Simulation summary

formula  system  theory  remark  adsorption energy before reaction (negative if bound) [eV]  reaction energy (from the separated reactants to the product) [eV]
unpassivated Si(111)-2×2 surface with silicon adatoms  reaction GeH3SiH3(g) → GeH2SiH3* + H* (dissociative adsorption; GeH2SiH3 goes to the Si adatom and H to the Si rest atom) at an adatom and the nearest rest atom (bare Si and bare Si), periodic surface cell, 1.54 nm²  rev-vdW-DF2//r²SCAN+rVV10  not checked against measurements  -0.38  -1.94